Computed values

AlTiAsO₆ (space group P321) by HSE06, of the electrons alone, at long wavelengths => n 2.095, linear birefringence 0.011